Computed values

GGA-PBEsol predicts that Sn6PAs3 (space group R-3m) has a volume of 29.4 Å³ per atom.